HgCN2 (I-42d) / HSE06 / calculated bandgap: 3.24 eV
Ag5AlF8 (C2/m) / M06-SX / calculated bandgap: 2.74 eV
tetragonal Ca4PbTe5 (I4/mmm) / LDA / calculated bandgap: 1.25 eV
rhombohedral MgZnSSe (R3m), biaxially strained by -0.8% in the (10-10) plane / HSE06 / calculated bandgap: 3.06 eV
monoclinic ZnCdAs2O7 (Cc) / HISS+SOC / calculated bandgap: 5.13 eV
InGa2AlSb4 (P-42m) / HSE06 / calculated bandgap: 0.82 eV
hexagonal AgH (silver hydride) (P63/mmc) / PBEsol / calculated bandgap: 0.00 eV
Ga2NSb (Pmc21), +2.4% uniaxial strain along [100], other dimensions held / HSE06 / calculated bandgap: 0.00 eV
tetragonal Zr2Co2BiSb (P-4m2), SL with (m, n) = (1, 1) / HSE06 / calculated bandgap: 1.42 eV
Nb2Zr4B3C (C2) / HSE06 / calculated bandgap: 0.00 eV
rhombohedral Cd4SSeTe2 (R-3m), under an applied pressure of 1.5 GPa / SCAN / calculated bandgap: 0.00 eV
Rb3ClI2 (P-3m1), on the lattice of Cs3ClI2 / r2SCANh / calculated bandgap: 4.64 eV
triclinic BeZnSn2Sb3P (P1) / HISS / calculated bandgap: 0.81 eV
La5NaS8 (I-4) / B1WC / calculated bandgap: 2.90 eV
tetragonal ScHfTaO6 (P42nm) / CAM-B3LYP / calculated bandgap: 8.30 eV
rhombohedral CdInBiTe (R3m) / r2SCAN0 (remark: doubtful: the k-mesh, or the interpolation on it, may be too coarse) / calculated bandgap: 0.45 eV